Crystal  Symmetry  Theory  Result
Sc2RuZn3  R-3m, #166  DFT (r2SCAN)  r2SCAN resistivity of a square wire of width 8 nm at 300 K 31.3 μΩ·cm
La5Os2O12  C2/m, #12  Meep, on r2SCAN with the gap of HSE06  extinction ratio of the wire grid at 365 nm 1.9 dB; 365 nm transmittance as a wire-grid polarizer 93 %
Ga4SnSb2Se  I-42m, #121  Boltzmann equation in r2SCAN+rVV10  Wigner coherence term as a fraction of the total lattice thermal conductivity at 300 K (r2SCAN, Boltzmann transport) 0.88 %; κ_ph anisotropy ratio (max/min, 300 K, r2SCAN-BTE) 1.21; κ_lat along the lowest-conductivity axis (T = 300 K, BTE, r²SCAN) 9.62 W/(m·K); mean relative phonon linewidth at 300 K (dispersion-corrected r2SCAN) 0.8 %; lattice thermal conductivity (κ_xx + κ_yy + κ_zz)/3 at 300 K (r2SCAN, BTE) 10.98 W/(m·K)
CdZnSi2As4  I-4, #82  r2SCAN+rVV10  κ_L along the highest-κ direction at 300 K (r2SCAN, BTE) 11.33 W/(m·K)